Simulation summary

| Compound | Symmetry | Case | Method | Remark | Result | measured |
|---|---|---|---|---|---|---|
| Ni₃YSr₂O₈ | P4/mmm | - | PBE+U | - | formation energy -2.13 eV/atom | - |
| InGaO3 | R-3 | +1.6% biaxial strain in the (0001) plane | HSE06@PBE | - | calculated band gap 3.04 eV | unstrained InGaO3 (β-Ga2O3 type, C2/m): band gap 3.3 eV (approximate) |
| Al6AsP2Sb3 | Cm | - | PET-OMAD-S (machine-learned potential) | - | volume 24.9 Å³/atom | - |
| ordered Ta₀.₂Nb₀.₈P | C2/m | - | MACE-MPA-0 (machine-learned potential) | without LO-TO splitting | highest zone-center phonon 388 cm-1 | - |
| CsRb₃Cl₃I | Pm3̄m | under uniaxial strain of -2% in the [110] direction | HSE06@PBE | - | calculated smallest direct gap 5.375 eV | - |
| calcite-type VBO₃ | - | - | HSEsol | - | largest spin moment on one atom 1.601 μB | - |
| TeMoO₆ | P4/mmm | at 6 GPa | PBEsol | - | change in volume -2.911 % | - |
| PbSi7 | Pm | on the lattice of GeSi7 | r2SCAN | - | mean distance to the nearest neighbour 2.326 Å; mean distance from the Pb site to its 4 nearest neighbours 2.532 Å | - |
| SnTaSe₄ | - | isolated sheet, strained +4.8% along both in-plane axes | PBEsol | - | mean distance to the nearest neighbour 2.637 Å; height between the outermost atoms 3.254 Å; shortest distance from Ta to its first shell of neighbours 2.592 Å; longest distance from Ta to its first shell of neighbours 2.633 Å | - |
| rock-salt CaS | - | -0.75% biaxial strain parallel to (001) | r2SCAN | doubtful | electron effective mass 0.42 m_e | - |
| ordered In₀.₇₅Ga₀.₂₅Te | - | isolated sheet, strained -3% along both in-plane axes | PBE+D3(BJ) | doubtful | ionization potential 5.29 eV | - |
| MoW₂Nb | P4mm | - | PET-OMat-S (machine-learned potential) | - | elastic constant C44 87.21 GPa; Poisson's ratio (Hill average) 0.322; longitudinal speed of sound in a polycrystal 5.266 km/s; transverse speed of sound in a polycrystal 2.698 km/s; elastic Debye temperature 353.2 K | - |
| TiMoCoAl | Pmmm | -3% biaxial strain in the (010) plane | PBE | - | density of states within about 0.2 eV of the Fermi level 1.079 states/eV per atom; mean Fermi velocity 2.899 10⁵ m/s; energy relative to the unstrained cell 25.25 meV/atom; mean in-plane stress, positive in tension -9.630 GPa | - |
| Na₂SiO₃ | Cmc2₁ | - | PBE | - | shear modulus (Hill average) 34.98 GPa; Young's modulus (Hill average) 88.08 GPa | - |
| ZrSi₇C₈ | Pm | - | PET-OMAD-S (machine-learned potential) | - | formation energy -0.14 eV/atom | - |
| Ga₂AlIn₃P₆ | P31m | +1% biaxial strain parallel to (0001) | PBEsol | doubtful | static dielectric constant 12.8 | - |